Mo5RuPtAl (Pmm2), Ag substituting for Pt, 1 in 4 / r2SCAN+rVV10 / substitution energy E_sub: 2.17 eV
scandium titanium nitride ScTiN (Pnma) / optB86b-vdW (remark: doubtful: it includes the strain energy of another functional's geometry) / E_f: -1.37 eV atom⁻¹
intermetallic NbIr (Pnma) / GGA-PBEsol / theoretical VBM–CBM gap: 0.00 eV [experiment: NbIr (phase not stated): band gap 0 eV (a metal, no gap)]
intermetallic Mn3CrGa2 (Amm2) / r²SCAN / theoretical VBM–CBM gap: 0.00 eV
Sn2S3Se (Cm) / HSE06@PBE / theoretical VBM–CBM gap: 1.79 eV
rubidium manganese mercury chloride Rb2MnHgCl6 (R-3), (10-10) face, slab thickness = 8.4 Å / MACE-MPA-0 (machine-learned potential) (remark: not the ground state) / surface energy σ: 0.05 J/m2
intermetallic Ru3Pt2Ni (P3m1) / SevenNet-l3i5 (machine-learned potential) / modulus of rigidity (Hill average): 68.38 GPa / Young's modulus E in the Hill approximation: 189.0 GPa / elastic constant C11: 362.7 GPa / elastic constant C12: 229.7 GPa / elastic constant C13: 205.9 GPa / elastic constant C33: 402.5 GPa
Mo2ZrSiC4 (P3m1) / r²SCAN / D(E) averaged from about 0.2 eV below to about 0.2 eV above EF: 0.321 states/eV per atom